Simulation summary

When Li$_{2}$MgNi$_{3}$N$_{3}$ (#189) is calculated with DFT-r2SCAN, the ΔE$_{f}$ is -0.21 eV/atom. When Ca$_{4}$TiN$_{4}$ (#2) is calculated with DFT-r2SCAN, the ΔE$_{f}$ is -1.35 eV/atom. We ran r2SCAN+rVV10 on LaAu$_{5}$ (#216) and found that its ΔE$_{f}$ is -0.52 eV/atom. When Pd$_{4}$AuTl$_{3}$Se$_{2}$ (#139) is calculated with r2SCAN+rVV10, the ΔE$_{f}$ is -0.30 eV/atom.